DFT results

- orthorhombic CuMnS4Sb in Imma, temp. 600 K: r2SCAN phonon frequency below which 50% of the heat is carried for a grain size of 100 nm 49 1/cm, phonon frequency below which 90% of the heat is carried for a grain size of 100 nm 121 1/cm
- pyrochlore dysprosium ruthenate, temp. 300 K: r2SCAN phonon frequency below which 50% of the heat is carried for a grain size of 100 nm 62 1/cm, phonon frequency below which 90% of the heat is carried for a grain size of 100 nm 249 1/cm
- orthorhombic Ca2HfO4 in Pbam, temp. 600 K: r2SCAN phonon frequency below which 50% of the heat is carried for a grain size of 100 nm 105 1/cm, phonon frequency below which 90% of the heat is carried for a grain size of 100 nm 308 1/cm
- Er2Si2O7 in P21/c, at 300 K: r2SCAN phonon frequency below which 50% of the heat is carried for a grain size of 100 nm 75 1/cm, phonon frequency below which 90% of the heat is carried for a grain size of 100 nm 236 1/cm
- hexagonal KNbS2 in P6_3/mmc, temp. 300 K: r2SCAN phonon frequency below which 50% of the heat is carried for a grain size of 100 nm 108 1/cm, phonon frequency below which 90% of the heat is carried for a grain size of 100 nm 176 1/cm
- CaBi2Se4 in R-3m, at 300 K: r²SCAN+rVV10 phonon frequency below which 50% of the heat is carried for a grain size of 100 nm 46 1/cm, phonon frequency below which 90% of the heat is carried for a grain size of 100 nm 124 1/cm
- monoclinic Ge2SbSe3 in P2_1/m, temp. 600 K: r²SCAN+rVV10 phonon frequency below which 50% of the heat is carried for a grain size of 100 nm 42 1/cm, phonon frequency below which 90% of the heat is carried for a grain size of 100 nm 96 1/cm
- NbO2I in Pnma, at 300 K: r²SCAN+rVV10 phonon frequency below which 50% of the heat is carried for a grain size of 100 nm 83 1/cm, phonon frequency below which 90% of the heat is carried for a grain size of 100 nm 522 1/cm
- beta-hafnium nitride bromide in R-3m, temp. 300 K: r²SCAN+rVV10 phonon frequency below which 50% of the heat is carried for a grain size of 100 nm 96 1/cm, phonon frequency below which 90% of the heat is carried for a grain size of 100 nm 172 1/cm
- tetragonal Ga4Sb2SnTe in I-42m, temp. 300 K: r²SCAN+rVV10 phonon frequency below which 50% of the heat is carried for a grain size of 100 nm 59 1/cm, phonon frequency below which 90% of the heat is carried for a grain size of 100 nm 104 1/cm
- monoclinic Fe5O8 in C2/m, temp. 600 K: r²SCAN+U phonon frequency below which 50% of the heat is carried for a grain size of 100 nm 87 1/cm, phonon frequency below which 90% of the heat is carried for a grain size of 100 nm 305 1/cm
- orthorhombic AlFeO5Ti in Cmc2_1, temp. 600 K: r²SCAN+U phonon frequency below which 50% of the heat is carried for a grain size of 100 nm 100 1/cm, phonon frequency below which 90% of the heat is carried for a grain size of 100 nm 314 1/cm